Computed values

formula; symmetry; system; experiment; functional; remark; surface energy σ [J m-2]
Ti2ZrN3(010); Immm; 6.6 Å thick layer; -; PET-OMAD-S (machine-learned potential); -; 1.33
ordered Ga0.25Al0.75N(010); Cm; 7.9 Å thick layer; -; PBE; -; 2.07
ordered W0.5Mo0.5N(100); Pnnm; 4.9 Å thick layer; -; PBEsol; doubtful: it includes the strain energy of another functional's geometry; 2.21
strontium sulfite(010); P2_1/m; 7.9 Å thick layer; -; r2SCAN; -; 0.67
B27 titanium monosilicide(100); -; 12.9 Å thick layer; -; BLYP; -; 1.83
AlB2N3; Cc; (010) surface, 12.1 Å film; -; LDA; doubtful: it includes the strain energy of another functional's geometry; 2.36
MoIrO5(010); Amm2; 9.9 Å thick layer; -; PBE; -; 0.63
alpha-Zr; P63/mmc; (0001) surface, 15.5 Å film; Zr (α (hcp), P63/mmc): mean surface energy = 1.9 J/m²; PBEsol; doubtful: it includes the strain energy of another functional's geometry; 1.75
Zn2Sc(001); I4_1/amd; 5.9 Å thick layer; -; LDA; doubtful: it includes the strain energy of another functional's geometry; 1.15
w-boron nitride(10-10); -; 4.4 Å thick layer; -; PBEsol; doubtful: it includes the strain energy of another functional's geometry; 0.59
face-centered cubic ytterbium(001); -; 21.5 Å thick layer; -; LAK; doubtful: it includes the strain energy of another functional's geometry; 0.46
AlZnPdSc(110); F-43m; 6.8 Å thick layer; -; LDA; doubtful: it includes the strain energy of another functional's geometry; 1.72
PtPdGeSi; P21/m; (010) surface, 7.2 Å film; -; PET-MAD-S 1.6 (machine-learned potential); -; 1.34
magnesium phosphide(11-20); P-3m1; 10.3 Å thick layer; -; PBE; doubtful: it includes the strain energy of another functional's geometry; 0.86
B2AsSb(11-20); R3m; 8.9 Å thick layer; -; rSCAN; doubtful: it includes the strain energy of another functional's geometry; 1.27
dhcp copper(0001); -; 14.5 Å thick layer; Cu (Fm-3m): mean surface energy = 1.725 J/m²; EAM (force field); -; 1.17